| compound | symmetry | functional | remark | result |
|---|---|---|---|---|
| trigonal tantalum vanadium bromide TaVBr6 | P-31m, no. 162 | r2SCAN+U+rVV10 | - | energy of formation -1.1 eV per atom |
| BaPdAl9 | P63/mmc | DFT (r2SCAN) | metallic, and in good metals electrons carry most of the heat | bulk over shear modulus 1.94; longitudinal sound speed 5.73 km/s; transverse sound speed 3.17 km/s; mean sound speed 3.53 km/s; Debye temperature 393 K; minimum lattice thermal conductivity 0.94 W/(m K) |
| Ni8Ga2B | Immm | DFT (r2SCAN) | - | states at the Fermi level 0.59 per eV per atom |
| rhombohedral Y4Ag2ZnAl intermetallic | R-3m, no. 166 | DFT (r2SCAN) | - | bulk modulus 69 GPa |
| Sr6RhAg2 | P21/c | DFT (r2SCAN) | - | plasma frequency 1.97 eV; rms Fermi velocity 3.16 ×10⁵ m/s; resistivity times mean free path 43.8 ×10⁻¹⁶ Ω m²; lowest plasma frequency 1.55 eV; highest plasma frequency 2.17 eV; resistivity times mean free path along best axis 36.5 ×10⁻¹⁶ Ω m² |
| Ag14InSb | Amm2 | DFT (r2SCAN) | - | plasma frequency 5.32 eV; rms Fermi velocity 9.07 ×10⁵ m/s; resistivity times mean free path 16.8 ×10⁻¹⁶ Ω m²; lowest plasma frequency 4.97 eV; highest plasma frequency 5.64 eV; resistivity times mean free path along best axis 15.5 ×10⁻¹⁶ Ω m² |
| tetragonal strontium copper silicide SrCu9Si4 | I4/mcm, no. 140 | DFT (r2SCAN) | - | mean Bader basin volume (Sr) 17.2 Å³; mean Bader basin volume (Cu) 12.4 Å³; mean Bader basin volume (Si) 14.9 Å³ |
| tetragonal ScHfRu2 intermetallic | P4/mmm, no. 123 | DFT (r2SCAN) | - | absorption of a small sphere in water (400 to 700 nm) 11 μm²/μm³; absorption of a small sphere in water (700 to 1350 nm) 8.4 μm²/μm³ |